DFT results

Task: estimate the transition-state theory on optB88-vdW//r²SCAN+rVV10 result for N,N-dimethylaniline adsorbed on methylated a-SiO2 (SiOCH model) with 2.8 Si-CH3 and 1.4 OH per nm² (simulation cell cross-section 1.45 nm²) (remark: not checked against measurements; one patch of a glass that a learned potential made; the slab may have a lower form).
Answer: E_a(molecular desorption, 250 °C) in the Arrhenius rate law 1.01 eV, log10 k_des (k_des in s⁻¹) for desorption of the intact molecule at 150 °C 6.3, log10 k_des (k_des in s⁻¹) for desorption of the intact molecule at 250 °C 8.6, log10 k_des (k_des in s⁻¹) for desorption of the intact molecule at 350 °C 10.1 and log10 k_des (k_des in s⁻¹) for desorption of the intact molecule at 450 °C 11.2